Simulation summary

We ran optPBE-vdW on a sulfur-for-chlorine substitution (site 3 of 3) in a sheet of VNICl3 (8.33% S) and found that its computed energy gap between occupied and unoccupied states is 0.409 eV.
We ran r2SCAN on Cu2Sn2As2PSb [P1] and found that its heat of formation is 0.0 eV atom⁻¹.